Task: estimate the AK13 result for corundum-type gallia.
Answer: calculated band gap 3.83 eV
In the lab, it shows a band gap of 5.1 eV (α, corundum).